Computed values

When the band of the wag of OH2 bonded to Mg (mixed with the rock of OH2 bonded to Mg; skeletal bend at Si bonded to four O; one mode per cell) at the reacting site before the step Mg-O-H* + Hf(NMe2)4 → Mg-O-Hf(NMe2)3* + HNMe2 (earlier: MgCp2 binds at O-H and loses Cp as CpH, then H2O replaces the grafted group's Cp with OH, releasing CpH) on OH-terminated α-cristobalite SiO2(101) with 4.9 single Si-OH groups per nm² (slab model with a cell area of 1.6 nm²) is calculated with rev-vdW-DF2 (remark: such values missed their lab check in r2SCAN+rVV10; other bonds also changed, which the equation doesn't show), the ω_harm is 843 1/cm.